When ordered Sr0.75Ca0.25VO3 (space group P2/m) is calculated with r²SCAN+U, the valence-band separation Ev1 − Ev2 within the VBM spin channel is 0.00 eV.